DFT results

IrMnY (121) [Imma] / r2SCAN meta-GGA / surface energy per unit area: 1.74 J/m²
ordered In0.125Al0.875N (021) [Cm] / r2SCAN meta-GGA / surface energy per unit area: 2.16 J/m²